Task: estimate the PBEsol on HSE06 geometries result for a Hf substitutional in diamond (C) (charge +1, spin 1/2, about Cs symmetry, nucleus: C with 4 C at 1.51 to 1.55 Å, 2.26 Å from the atom with the most spin, mean of 2 alike).
Answer: isotropic ¹³C hyperfine coupling a 7.03 MHz, axial ¹³C hyperfine coupling b (A∥ = a + 2b) 1.95 MHz and net spin on the atom (in its Voronoi cell) 0.014 electrons

Task: estimate the DD-PBE0 on HSE06 geometries result for a defect pair of a vanadium substitutional on Si and a P substitutional on C in 4H-SiC (space group P6$_3$mc, no. 186) (4H polytype, charge +1, spin 1/2, on the quasi-cubic site of C and the quasi-cubic site of Si, about Cs symmetry, nucleus: C with 3 Si at 1.87 to 1.91 Å and 1 V at 1.89 Å, 1.89 Å from the atom with the most spin).
Answer: isotropic ¹³C hyperfine coupling a -15.1 MHz, axial ¹³C hyperfine coupling b (A∥ = a + 2b) -1.86 MHz and net spin on the atom (in its Voronoi cell) -0.040 electrons